According to r²SCAN+D3(BJ), Ca2Mg2AsSe2Cl (Imm2) (remark: without LO-TO splitting) has a highest optical phonon frequency at Γ of 289 cm^-1.